Simulation summary

crystal; symmetry; method; result; measured
orthorhombic Mn3Ir; #63; r²SCAN; "shear modulus 76.5 GPa; Young's modulus 194 GPa; Poisson ratio 0.27; density 10.6 g/cm³; hydrostatic bulk modulus 138 GPa; universal anisotropy index 0.35"; Mn3Ir (L12 (AuCu3 type), Pm-3m): density 11.07 g/cm³
orthorhombic V3CSb; #63; r²SCAN; states at Fermi level with spin-orbit coupling 0.61 per eV per atom; -
BaAg2SiSe3S; P1; r2SCAN+rVV10 shifted to the HSE06 gap; "refractive index at long wavelengths 2.52; electronic permittivity 6.33; refractive index at 589 nm 2.70; birefringence at long wavelengths 0.155; birefringence at 589 nm 0.205; onset of direct absorption at 1 per μm 2.73 eV"; -
orthorhombic Ti4Co3Zn; #47; r²SCAN; "resistivity times mean free path along worst axis 23.9 ×10⁻¹⁶ Ω m²; spin polarisation of current 47 %"; -
orthorhombic Au2Zn3Al; #63; r²SCAN; "nearest neighbours (Zn–Zn) 2.44 Å; nearest neighbours (Au–Zn) 2.58 Å; nearest neighbours (Zn–Al) 2.68 Å"; -
cubic CuNiCo4S8; #216; r²SCAN; "states at the Fermi level per eV per atom of its element (Cu 3d) 0.21; states at the Fermi level per eV per atom of its element (Ni 3d) 1.21; states at the Fermi level per eV per atom of its element (Co 3d) 0.42; states at the Fermi level per eV per atom of its element (S 3p) 0.31"; -
Rb3HgMn2Br9; P-3m1; r2SCAN+U+rVV10; "electron density of states mass 0.25 m_e; effective density of conduction states at 300 K 3.1e+18 per cm³; distance to the next conduction band of its spin 2.67 eV; hole mass 1.8 m_e; hole density of states mass 5.8 m_e; effective density of valence states at 300 K 3.5e+20 per cm³"; -
orthorhombic Ba5Te4Se; #71; HSE06; calculated band gap 2.33 eV; -